r2SCAN run on monoclinic Ti2CoSe4 in #12 finished: net magnetic moment μ = 0.16 μB per atom
HSE06 run on MnCoPt6Ni in Fmm2 finished: net magnetic moment μ = 0.98 μB per atom